Simulation summary

Task: estimate the r²SCAN+U shifted to the HSE06 gap result for Cr4O9P2 [P21/c].
Answer: index of refraction at 589 nm approximately perpendicular to the bc-plane 1.84, refractive index for 589 nm light polarised parallel to the b-axis 1.85 and refractive index n for 589 nm light polarised at 5° to the c axis 1.87

Q: What does r²SCAN give for IrMgPtZr [I-4m2]?
A: The interband contribution to ε_2 at 3 eV is 14 and the interband contribution to ε_2 at 5 eV is 11.

Q: What does r²SCAN+U+rVV10 give for MoBr2Cl [Pmmn]?
A: The hole effective mass along the a axis is 3.2 mₑ, the hole effective mass along the b axis is 4.2 mₑ and the c-axis hole effective mass is 7.0 mₑ.

Task: estimate the r²SCAN result for GaInRh4Sc2 [P4/mmm].
Answer: number of 3d electrons per scandium atom in filled states 1.8, centroid of the occupied Sc 3d PDOS (E_F = 0) -2.89 eV, number of 4d electrons per rhodium atom in filled states 8.4, centroid of the occupied Rh 4d PDOS (E_F = 0) -2.85 eV, number of 5s electrons per indium atom in filled states 1.1 and centroid of the occupied In 5s PDOS (E_F = 0) -6.77 eV

Q: What does r²SCAN+rVV10 give for C7H4EuO5P [Pna21]?
A: The conduction-band density-of-states effective mass is 14 mₑ, the conduction band effective density of states N_c at room temperature is 1.3e+21 per cm³, the energy separation to the next conduction band of the same spin is 0.00 eV, the separation between the spin-up and spin-down conduction band minima is 3.41 eV, the effective mass of a hole (m*_h) is 2.5 mₑ and the m*_DOS,h is 6.5 mₑ.

Q: What does r²SCAN give for Y2Ir12Si7 [P-3]?
A: The interband contribution to ε_2 at 0.5 eV is 41, the interband contribution to ε_2 at 0.75 eV is 30, the interband contribution to ε_2 at 1 eV is 29, the interband contribution to ε_2 at 1.25 eV is 32, the interband contribution to ε_2 at 1.5 eV is 32 and the interband contribution to ε_2 at 2 eV is 23.

Q: What does r²SCAN+rVV10 give for Ta3SeI4Br3 [P3m1]?
A: The m_e* (∥ ab) is 4.9 mₑ and the electron effective mass along the c axis is 1.1 mₑ.

Task: estimate the r²SCAN result for W4Cr3 [P6/mmm].
Answer: number of 5d electrons per tungsten atom in filled states 4.9, centroid of the occupied W 5d PDOS (E_F = 0) -2.89 eV, number of 3d electrons per chromium atom in filled states 5.2 and centroid of the occupied Cr 3d PDOS (E_F = 0) -2.24 eV

Q: What does r²SCAN+rVV10 give for BaPtSr3 [Cmc21]?
A: The closest Sr–Pt contact distance is 2.96 angstrom and the closest Ba–Pt contact distance is 2.99 angstrom.

Q: What does HSE give for Ag3Mn4O12Zr [Im-3]?
A: The highest Mn on-site moment magnitude within atom-centered spheres is 3.12 μ_B, the highest Ag on-site moment magnitude within atom-centered spheres is 0.43 μ_B and the highest O on-site moment magnitude within atom-centered spheres is 0.16 μ_B.

Q: What does r²SCAN give for AuPd9V2 [P4/mmm]?
A: The E_f is -0.23 eV/atom.

Task: estimate the HSE result for LiNbO3-type ZnGeO3 [R3c].
Answer: calculated lowest direct bandgap 3.68 eV and calculated band gap in the presence of spin-orbit coupling 3.67 eV

Task: estimate the r²SCAN+U result for Mo8O10Zn [I41].
Answer: conduction-band effective mass 6.50 mₑ

Task: estimate the r²SCAN result for As2YZr [R-3m].
Answer: centroid of the occupied As 4p PDOS (E_F = 0) -3.50 eV

Q: What does r²SCAN+rVV10 give for C13H12N4O4 [P21]?
A: The ΔE(VB1–VB2) is 0.09 eV.

Task: estimate the r²SCAN+rVV10 shifted to the HSE06 gap result for C14H18Fe [P-1].
Answer: calculated E_onset − E_g 0.37 eV, direct-transition absorption onset at α = 10 × 10⁴ cm⁻¹ 3.49 eV, optical absorption coefficient for vertical transitions at a wavelength of 589 nm 0.00 per μm and ideal PCE at 0.5 μm absorber thickness (direct transitions only) 2.1 %

Task: estimate the r²SCAN+U shifted to the HSE06 gap result for Ba2CoF6 [P-1].
Answer: n_∞ 1.58, electronic part of the relative permittivity (ε_el) 2.49, 589 nm refractive index 1.59, Δn (long-wavelength limit) 0.002, birefringence at a wavelength of 589 nm 0.001 and V_d 81

Q: What does r²SCAN give for Hf2PSn [R3m]?
A: The unscreened Drude plasma energy is 4.52 eV, the lowest unscreened intraband plasma energy over electric-field directions is 3.48 eV, the ħω of the lowest plasmon is 18.22 eV, the fraction of incident sunlight absorbed by an opaque specimen is 46 %, the daylight transmission at 10 nm thickness is 25 % and the hyperbolic spectral bandwidth Δ(ħω) is 0.00 eV.

Q: What does r²SCAN give for NiPdY4 [C2/c]?
A: The E_f is -0.37 eV/atom.

Task: estimate the r²SCAN result for YCuSe2 [P21/c].
Answer: conduction-band effective mass 0.36 mₑ

Q: What does r²SCAN give for AlGa2Nb5 [I4/mcm]?
A: The interband contribution to ε_2 at 3 eV is 20 and the interband contribution to ε_2 at 5 eV is 7.9.

Task: estimate the r²SCAN result for V2Zn [Fmmm].
Answer: unscreened Drude plasma energy 4.93 eV, lowest unscreened intraband plasma energy over electric-field directions 3.60 eV, ħω of the lowest plasmon 16.10 eV, fraction of incident sunlight absorbed by an opaque specimen 40 %, daylight transmission at 10 nm thickness 20 % and hyperbolic spectral bandwidth Δ(ħω) 0.00 eV

Task: estimate the r²SCAN result for Y3AgZn2 [P4/mmm].
Answer: mean atomic volume 23.0 Å3/atom

Q: What does r²SCAN give for CoRh4Ga5 [P4/mmm]?
A: The absorptive part ε_2 of the interband dielectric function averaged from 800 to 2500 nm is 28.